DFT results

| Crystal | Symmetry | Case | Method | Remark | Result | measured |
|---|---|---|---|---|---|---|
| β-Si3N4 | - | (0001) surface plane, 7.3 Å film | PBEsol | - | E_vac − E_CBM 3.85 eV | Si3N4 (amorphous): electron affinity 2 eV |
| orthorhombic MoIrO5 | #38 | (010) surface plane, 3.9 Å film | PBE | - | average nearest-neighbour interatomic distance 1.865 Å; vertical distance between the film's topmost and bottommost nuclei 3.285 Å; shortest interatomic distance 1.791 Å | - |
| orthorhombic VNbO5 | #26 | - | PBE | - | highest zone-center phonon frequency of the computed cell 1005 cm⁻¹ | - |
| monoclinic NiCoGeSi | #4 | (100) surface plane, 13.5 Å film | revPBE | doubtful: it includes the strain energy of another functional's geometry | surface energy per unit area 0.69 J/m^2 | - |
| rutile GeO2 | #136 | neutral v(Ge), 24-atom cell | r2SCAN | - | net spin magnetisation per cell 4 μB; highest spin moment of any atom 0.498 μB | - |
| LiFeP | P4/nmm | neutral Fe-on-Li antisite, 24-atom cell, from the pure elements | PBE | - | formation enthalpy 1.44 eV | - |
| PbGe3 | P-4m2 | - | LDA | - | density of states N(E) averaged over approximately E_F ± 0.4 eV 0.079 states/eV per atom | - |
| monoclinic InScSi2O7 | #5 | Pb(In), 1 in 4 | PBEsol | - | net spin magnetisation per cell 1 μB; highest spin moment of any atom 0.148 μB | - |